Simulation summary

When MoPtSi in F-43m, no. 216 is calculated with DFT (PBE), the energy of formation is 0.06 eV per atom.
We ran PW91 on MgNiO2 in Fd-3m, no. 227 (remark: doubtful: it includes the strain energy of another functional's geometry) and found that its energy of formation is -1.73 eV per atom.